Calculated properties

tetragonal calcium magnesium vanadium oxide Ca$_5$Mg$_4$V$_6$O$_{24}$ [I4$_1$22, tetragonal] by r2SCAN+U -> theoretical least direct gap 3.58 eV [measured: Ca5Mg4V6O24 (garnet, Ia-3d): optical gap = 2.59 eV (powder, diffuse reflectance)]
orthorhombic ordered ZnI$_{2.5}$Cl$_{0.5}$ [Pmma, orthorhombic] by r2SCANh (remark: without LO-TO splitting) -> highest zone-center phonon 301 cm-1
NaBiSe2 [I41/amd], (100) surface by r2SCAN+rVV10 -> surface energy 0.36 J/m2
rhombohedral NaAl$_3$O$_6$H$_2$ [R$\bar{3}$m, rhombohedral] by a symmetry test for piezoelectricity -> largest harvesting figure e31,f²/ε 0.0 GPa, hydrostatic piezoelectric coefficient 0.0 pC/N, largest piezoelectric shear coefficient 0.0 pC/N, largest coupling of a shear thickness vibration 0.0 %
monoclinic cesium mercury germanide Cs$_2$HgGe$_2$ [C2/m, monoclinic] by r2SCAN+rVV10 -> density 4.92 g/cm³, energy above competing phases 204 meV/atom, cohesive energy 2.18 eV/atom
Ga5Sb4P [I-4], temperature: 300 by r²SCAN -> lattice thermal conductivity in its best direction at 300 K by the Boltzmann equation in r2SCAN 18.96 W/(m K), mean lattice thermal conductivity with one isotope of each element at 300 K by the Boltzmann equation in r2SCAN 19.05 W/(m K), share of the heat-carrying phonons' scattering that is by four-phonon collisions at 300 K by the Boltzmann equation in r2SCAN 10.3 %, free path beyond which half of the heat is carried at 300 K by the Boltzmann equation in r2SCAN 395.1 nm, lattice thermal conductivity along a at 300 K by the Boltzmann equation in r2SCAN 18.96 W/(m K), lattice thermal conductivity along b at 300 K by the Boltzmann equation in r2SCAN 18.96 W/(m K)
BeSiAs2 [P-42c], (110) surface by r²SCAN -> surface energy 1.00 J/m2
tetragonal copper zinc silicide Cu$_{14}$ZnSi$_4$ [I$\bar{4}$2d, tetragonal] by r²SCAN -> magnetic moment 0.00 μB/atom